NaAlSb4 [Pnma, orthorhombic]; r²SCAN+rVV10; theoretical energy band gap 0.37 eV
MoSiP3 [P-3m1, trigonal]; HSE06 hybrid DFT; theoretical energy band gap 1.08 eV
NbNS [R-3m, rhombohedral]; HSE06 hybrid DFT; theoretical energy band gap 1.03 eV
GeSiB2As4O13 [P1, triclinic]; HSE06 hybrid DFT; theoretical energy band gap 5.82 eV